First-principles data

| Formula | Space group | Functional | Remark | Enthalpy of formation [eV per atom] |
|---|---|---|---|---|
| Au3AgIn3Sb2 | C222_1 | OFR2 | doubtful: it includes the strain energy of another functional's geometry | -0.12 |